DFT results

Formula  Case  Functional  Remark  Defect formation energy at the boundary minus that of the same defect in bulk RuAl [eV]
diffusion of the Ru self-interstitial along the coincidence interface of RuAl(110) with O-terminated α-quartz SiO2(0001)  matched at 10:6 surface cells, rotated by 0°, SiO2 strained by 1.1% and -1%  GGA-PBEsol  the same calculation in r2SCAN missed its lab check; an idealized interface; the defect's lowest form includes an antisite, and might come apart; not relaxed in its magnetic state; the interface was relaxed in a higher electronic state  -4.69